With PBE, we obtain for In substituting for Mg in zinc-blende MgSe in F-43m (1 in 27) (remark: doubtful: it includes the strain energy of another functional's geometry) a substitution energy of 2.38 eV.

With PBE, we obtain for a Li-on-Mg substitution (10-fold site) in Mg4AlSb in R-3m, #166 (site fraction 1/16) (remark: doubtful: it includes the strain energy of another functional's geometry) a substitution energy of -0.16 eV.

Calculations on a Ni-on-Pt substitution in Mo6IrPt in Pm-3, #200 (site fraction 1/4) with MACE-MPA-0 (machine-learned potential) yield a substitution energy of 0.71 eV.

Calculations on O substituting for N in rock-salt TiN in Fm-3m (1 in 16) with r2SCAN (remark: doubtful) yield a substitution energy of -1.66 eV.